Computed values

formula  symmetry  method  bulk modulus B [GPa]
Ca2Mn(OH)6  P21/c  r2SCAN+U  52
Nd3CuSi3  Imm2  GGA-PBEsol  84
K2ZrGe2O7  C2/c  LDA  71
La4PtIn12  Im-3m  r²SCAN  63
shandite-type Rh3Sn2S2  -  LDA  134
BiTiNbO6  P1  r²SCAN  118
Sc3VO6  Ibca  r2SCAN+U  186
ordered TiIn0.8Al0.2  P4/mmm  r²SCAN  101
BaLaCuSe3  Pnma  r²SCAN  43
Ba2IrSiO6  Fm-3m  r²SCAN  196
hibonite (CaAl12O19)  -  r2SCAN+rVV10  222
Ca3La2Ge3O12  Ia-3d  r²SCAN  102